Calculated properties

Mn2SnS4 [Cmmm, no. 65] by r²SCAN with spin–orbit coupling → magnetic anisotropy energy density 0.0008 MJ/m³, magnetocrystalline energy 0.0003 meV per magnetic atom
V3Te4Se2 [C2/m, no. 12] by r²SCAN with spin–orbit coupling → magnetic anisotropy energy density 0.44 MJ/m³, magnetocrystalline energy 0.20 meV per magnetic atom, μ₀H_K 4.6 T
VMoCoPt [Pmmm, no. 47] by r²SCAN with spin–orbit coupling → magnetic anisotropy energy density 0.17 MJ/m³, magnetocrystalline energy 0.059 meV per magnetic atom
YCo4Sb2 [P4_2/mnm, no. 136] by r²SCAN with spin–orbit coupling → magnetic anisotropy energy density 1.56 MJ/m³, magnetocrystalline energy 0.28 meV per magnetic atom, μ₀H_K 6.3 T, hardness parameter κ 2.25, theoretical maximum energy product 77 kJ/m³
V4GaAl [P4/mmm, no. 123] by r²SCAN with spin–orbit coupling → magnetic anisotropy energy density 0.093 MJ/m³, magnetocrystalline energy 0.012 meV per magnetic atom
Hf2Cr3Ir [P63/mmc] by r²SCAN with spin–orbit coupling → magnetic anisotropy energy density 1.14 MJ/m³, magnetocrystalline energy 0.23 meV per magnetic atom
Fe2CuGe2 [Pmma, no. 51] by r²SCAN with spin–orbit coupling → magnetic anisotropy energy density 0.21 MJ/m³, magnetocrystalline energy 0.045 meV per magnetic atom
Y4Fe2InGe4 [C2/m, no. 12] by r²SCAN with spin–orbit coupling → magnetic anisotropy energy density 0.092 MJ/m³, magnetocrystalline energy 0.064 meV per magnetic atom, μ₀H_K 0.89 T, hardness parameter κ 1.31
Ti3VRh2 [P4/mmm] by r²SCAN with spin–orbit coupling → magnetic anisotropy energy density 0.0067 MJ/m³, magnetocrystalline energy 0.0037 meV per magnetic atom
MnAuZn [P-62m, no. 189] by r²SCAN with spin–orbit coupling → magnetic anisotropy energy density -6.58 MJ/m³, magnetocrystalline energy -2.0 meV per magnetic atom
CrB2O4 [C2/c] by r²SCAN with spin–orbit coupling → magnetic anisotropy energy density 0.12 MJ/m³, magnetocrystalline energy 0.043 meV per magnetic atom
CoNi5Cu2 [I4/mmm, no. 139] by r²SCAN with spin–orbit coupling → magnetic anisotropy energy density -0.55 MJ/m³, magnetocrystalline energy -0.050 meV per magnetic atom
Sc4Co2Au [R-3m, no. 166] by r²SCAN with spin–orbit coupling → magnetic anisotropy energy density 1.63 MJ/m³, magnetocrystalline energy 0.65 meV per magnetic atom
TiVNi6 [P-6m2, no. 187] by r²SCAN with spin–orbit coupling → magnetic anisotropy energy density -0.093 MJ/m³, magnetocrystalline energy -0.052 meV per magnetic atom
MnPdCu6 [P-6m2] by r²SCAN with spin–orbit coupling → magnetic anisotropy energy density -0.052 MJ/m³, magnetocrystalline energy -0.032 meV per magnetic atom
Ni9PtGe2 [P4/mmm] by r²SCAN with spin–orbit coupling → magnetic anisotropy energy density -7.31 MJ/m³, magnetocrystalline energy -0.89 meV per magnetic atom
Cs2LiVF6 [C2/m, no. 12] by r²SCAN with spin–orbit coupling → magnetic anisotropy energy density 0.028 MJ/m³, magnetocrystalline energy 0.030 meV per magnetic atom
VRh5Pt6 [Immm, no. 71] by r²SCAN with spin–orbit coupling → magnetic anisotropy energy density 0.15 MJ/m³, magnetocrystalline energy 0.16 meV per magnetic atom
FeNi5Sb [P4/mmm, no. 123] by r²SCAN with spin–orbit coupling → magnetic anisotropy energy density -0.49 MJ/m³, magnetocrystalline energy -0.14 meV per magnetic atom
Zr4FeIr [I422] by r²SCAN with spin–orbit coupling → magnetic anisotropy energy density 1.29 MJ/m³, magnetocrystalline energy 0.96 meV per magnetic atom
Mn2FeSn [Imm2] by r²SCAN with spin–orbit coupling → magnetic anisotropy energy density 0.27 MJ/m³, magnetocrystalline energy 0.035 meV per magnetic atom
ZrVSe4 [C2/m, no. 12] by r²SCAN with spin–orbit coupling → magnetic anisotropy energy density 0.36 MJ/m³, magnetocrystalline energy 0.31 meV per magnetic atom
Mo3CrGa2C2 [P3m1] by r²SCAN with spin–orbit coupling → magnetic anisotropy energy density -0.15 MJ/m³, magnetocrystalline energy -0.10 meV per magnetic atom
Ni2Rh4IrPt [P4/mmm, no. 123] by r²SCAN with spin–orbit coupling → magnetic anisotropy energy density -0.33 MJ/m³, magnetocrystalline energy -0.11 meV per magnetic atom
Ca2MnIr3Si4 [P-4m2, no. 115] by r²SCAN with spin–orbit coupling → magnetic anisotropy energy density 0.46 MJ/m³, magnetocrystalline energy 0.48 meV per magnetic atom
NiPt5Cu6 [Immm, no. 71] by r²SCAN with spin–orbit coupling → magnetic anisotropy energy density 0.65 MJ/m³, magnetocrystalline energy 0.64 meV per magnetic atom
CdTcF6 [R-3, no. 148] by r²SCAN with spin–orbit coupling → magnetic anisotropy energy density -0.43 MJ/m³, magnetocrystalline energy -0.31 meV per magnetic atom
LaY2Ni9 [R-3m, no. 166] by r²SCAN with spin–orbit coupling → magnetic anisotropy energy density -0.22 MJ/m³, magnetocrystalline energy -0.027 meV per magnetic atom
Co4PtAl5 [P4/mmm] by r²SCAN with spin–orbit coupling → magnetic anisotropy energy density 0.058 MJ/m³, magnetocrystalline energy 0.011 meV per magnetic atom
MnRh7 [Fm-3m, no. 225] by r²SCAN with spin–orbit coupling → magnetic anisotropy energy density 0.27 MJ/m³, magnetocrystalline energy 0.18 meV per magnetic atom
Ba2V3O8(OH) [P2_1/m, no. 11] by r²SCAN with spin–orbit coupling → magnetic anisotropy energy density 0.040 MJ/m³, magnetocrystalline energy 0.051 meV per magnetic atom
TiCoNiSi [F-43m, no. 216] by r²SCAN with spin–orbit coupling → magnetic anisotropy energy density -0.48 MJ/m³, magnetocrystalline energy -0.14 meV per magnetic atom